- trigonal Al6As5Sb [P3m1]: HSE06 hybrid DFT computed E_gap 1.22 eV
- MnCr4Al [F-43m]: MGGAC magnetic moment 0.27 Bohr magnetons per atom
- tetragonal Ca2SnGeO6 [I4/m], same cell size and shape as Ca2TiGeO6: GW (G0W0 from PBEsol) computed E_gap 4.89 eV
- Sc3Ag2Cu [P-3m1]: MACE-MPA-0 (machine-learned potential) formation enthalpy -0.26 eV/atom